Computed values

monoclinic hafnium dioxide (P21/c, #14), Ca_Hf–Ta_Hf center, charge -2, spin 1/2, about C1 symmetry, nucleus: O with 1 Hf at 1.98 Å, 1 Ta at 1.99 Å and 1 Ca at 2.33 Å, 1.99 Å from the atom with the most spin by DD-PBE0 on HSE06 geometries => ¹⁷O Fermi contact term 5.32 MHz, anisotropic ¹⁷O hyperfine coupling constant b (A∥ = a + 2b) -3.66 MHz, site spin magnetisation (Voronoi-cell integration) 0.042 electrons
θ-Al2O3 (C2/m), Ga on Al's site next to a vacancy of O, charge +1, spin 1/2, on the Al site with 4 O at a mean 1.77 Å and the O site with 3 Al at a mean 1.83 Å, about Cs symmetry, nucleus: O with 4 Al at 1.85 to 2.00 Å, 4.05 Å from the atom with the most spin by DD-PBE0 on HSE06 geometries (remark: this charge is never the stable one) => ¹⁷O Fermi contact term -12.8 MHz, anisotropic ¹⁷O hyperfine coupling constant b (A∥ = a + 2b) -2.38 MHz, site spin magnetisation (Voronoi-cell integration) 0.018 electrons